Calculated properties

ZrPbSi2O8 (I-4, #82) / HSE06 / calculated band gap: 3.04 eV
Sb solute in (001)-oriented Ge (−2% strain) in contact with As at Δμ = −0.3 eV / r²SCAN / surface energy: 0.632 J/m² / clearing potential: -0.717 eV / mean surface stress: 1.70 N/m / distance to a phase boundary: 0.42 eV / segregation energy: -1.67 eV
Si: silicon with 2 Cu and 1 H added, in charge state −1, structure 8ad61a / PBEsol / energy from the start: -0.40 eV
Ni5Mg2B2(0001) surface (R-3m, #166), spin polarisation off / r2SCAN / surface energy: 1.75 J/m²